DFT results

GaAlSb2 in P3m1 was studied in GLLB-SC, where its mean electron effective mass equals 0.12 electron masses.